Computed values

SnGeO4 (No. 31) ([100] axis strained uniaxially by -1%) was studied in DFT-PBEsol, where its average electron effective mass equals 0.20 mₑ.
Within DFT-PBEsol, BaSrTi2O6 (No. 25) ([001] axis strained uniaxially by +0.8%) is found to have an average electron effective mass of 0.65 mₑ.
Within DFT-PBEsol, In2GaAlS6 (No. 146) is found to have an average electron effective mass of 0.11 mₑ.
Ag2GaAlO4 (No. 12) (external pressure of 20 GPa) was studied in DFT-PBEsol, where its average electron effective mass equals 0.28 mₑ.
YLuAl2O6 (No. 164) was studied in revPBE, where its average electron effective mass equals 0.39 mₑ.
Within DFT (LDA), SiGe (Cm) (+2.4% uniaxial strain along [010], other dimensions held) is found to have an average electron effective mass of 0.28 mₑ.
NaAgCl2 (No. 164) (-1.5% equibiaxial strain in (0001)) was studied in DFT-PBEsol, where its average electron effective mass equals 0.39 mₑ.
Rb5PBr2 (P4/mmm) was studied in PBE+D3(BJ), where its average electron effective mass equals 0.24 mₑ.
GeSi2 (No. 8) ([001] axis strained uniaxially by -0.75%) was studied in GFN1-xTB (tight binding) (remark: doubtful), where its average electron effective mass equals 0.31 mₑ.
HfSiC2 (R3m) was studied in DFT-PBEsol (remark: doubtful), where its average electron effective mass equals 0.47 mₑ.
GeSb2S2Te2 (No. 160) (+3% equibiaxial strain in (0001)) was studied in rVV10, where its average electron effective mass equals 0.42 mₑ.
Na2ZrMoO6 (No. 146) was studied in DFT-PBE (remark: doubtful), where its average electron effective mass equals 0.84 mₑ.
Within rev-vdW-DF2, ScGeBi3S7 (P3m1) is found to have an average electron effective mass of 0.24 mₑ.
K2NaYF6 (Fm-3m) was studied in DFT-r2SCAN, where its average electron effective mass equals 0.56 mₑ.
Al2O3 (R3m) (-3% biaxial strain in the (0001) plane) was studied in DFT-PBEsol, where its average electron effective mass equals 0.39 mₑ.
Within DFT (LDA), InGa3O6 (No. 8) is found to have an average electron effective mass of 0.21 mₑ.
Pb3Zr2TiO9 (Pm) was studied in DFT-r2SCAN (remark: doubtful), where its average electron effective mass equals 0.60 mₑ.
An atomically thin sheet of InGaSe2 was studied in r²SCAN+rVV10, where its average electron effective mass equals 0.17 mₑ.
Within DFT-PBE, PbNb2O6 (R3) (-0.5% biaxial strain in the (0001) plane) (remark: doubtful) is found to have an average electron effective mass of 5.30 mₑ.
Within DFT-r2SCAN, In8P7As (Cm) (-2% biaxial strain in the (010) plane) is found to have an average electron effective mass of 0.07 mₑ.
HfSiN2O (No. 4) (in the GeSiN2O lattice) was studied in PBE+U (remark: doubtful), where its average electron effective mass equals 2.22 mₑ.
Ca4PI5 (No. 139) was studied in PBE+D3(BJ), where its average electron effective mass equals 0.44 mₑ.
Within DFT-PBE, Y2GeSiO7 (Cm) (-0.5% biaxial strain in the (010) plane) is found to have an average electron effective mass of 0.49 mₑ.
Mg2CdHgTe4 (No. 8) (-1% equibiaxial strain in (010)) was studied in GLLB-SC, where its average electron effective mass equals 0.15 mₑ.